First-principles data

| Formula | Symmetry | System | Method | Remark | Effective mass of electrons [mₑ] | measured |
|---|---|---|---|---|---|---|
| orthorhombic GaAlN₂ (gallium aluminum nitride) | No. 31 | uniaxially strained by +2.4% along [100] | DFT-LDA | - | 0.25 | - |
| trigonal W₂MoO₉ (tungsten molybdenum oxide) | No. 164 | - | GGA-PBEsol | doubtful: the gap is so narrow that the bands may be inverted | 0.22 | - |
| monoclinic InGa₂AlAs₄ (indium gallium aluminum arsenide) | No. 8 | uniaxially strained by +0.75% along [001] | TASK | - | 0.11 | - |
| AlNaO₆Si₂ jadeite | - | - | mBJ | - | 0.49 | - |
| trigonal Ge₂HfO₈Si | No. 143 | biaxial ε∥ = -1.2%, (0001) plane | GGA-PBE | - | 0.71 | - |
| tetragonal Cu₂GaAlSe₄ (copper gallium aluminum selenide) | No. 82 | uniaxially strained by -1.5% along [001] | GGA-PBE | - | 0.07 | - |
| CsCl-type IK | - | - | GGA-PBE | - | 0.30 | IK (Fm-3m): electron mass = 0.536 m_e (polaron mass, cyclotron resonance) |
| hexagonal MoTe₂ | - | (0001) plane strained biaxially by +1.5%, remaining dimensions unchanged | rev-vdW-DF2 | - | 0.54 | - |